Simulation summary

formula & space group & case & method & mean initial-state estimate of the In 3d5/2 binding energy [eV] & range of the initial-state estimates of In 3d5/2 over the sites [eV] \\
\hline
BeIn2O4 & Pnma & element: In & r²SCAN, initial state alone & 440.89 & 0.26 \\